Calculated properties

1. polar o-phase (Pca21) ZrO2 (001) film with 6 layers of metal ions and vacuum on both sides, polar axis c, with 1 × (F⁻ added on the positive face and H⁺ added on the negative face) per 27 Å² cell: r2SCAN+rVV10 (remark: not checked against measurements; rough, as the bare film leaves this phase) formation energy per pair of surface charges from the clean film and HF (negative when energetically favoured) -1.890 eV